Simulation summary

Q: What does r²SCAN+rVV10 give for Nd2ZnSb4 [P-4m2] (remark: 4f moments left out)?
A: The net magnetic moment μ is 0.00 μB per atom.

Q: What does DFT-r2SCAN give for Ti4NbGe3 [P-31m]?
A: The net magnetic moment μ is 0.00 μB per atom.

Task: estimate the r²SCAN+rVV10 result for pyrochlore Ca2Nb2O7.
Answer: net magnetic moment μ 0.00 μB per atom

Q: What does DFT-r2SCAN give for Th5PSe4 [I4/mmm]?
A: The net magnetic moment μ is 0.00 μB per atom.

Task: estimate the DFT-HSE06 result for Na8Tl7Ni8InF48 [P312] (remark: the magnetic order is undecided).
Answer: net magnetic moment μ 0.00 μB per atom

Q: What does optB86b-vdW give for rhombohedral Bi2Se3?
A: The net magnetic moment μ is 0.00 μB per atom.

Q: What does r²SCAN+U give for In11VW12O48 [Cmmm] (remark: the magnetic order is undecided)?
A: The net magnetic moment μ is 0.19 μB per atom.

Task: estimate the DFT-r2SCAN result for Sr5MgNb36O96 [C2].
Answer: net magnetic moment μ 0.00 μB per atom

Q: What does DFT-r2SCAN give for Pd2AgBi [Fm-3m]?
A: The net magnetic moment μ is 0.00 μB per atom.

Q: What does DFT-r2SCAN give for Mn2Al [I4/mmm]?
A: The net magnetic moment μ is 0.00 μB per atom.

Task: estimate the DFT-HSE06 result for KLaS2 [R-3m].
Answer: net magnetic moment μ 0.00 μB per atom

Q: What does DFT-r2SCAN give for Sr3Y(BO3)3 [R-3]?
A: The net magnetic moment μ is 0.00 μB per atom.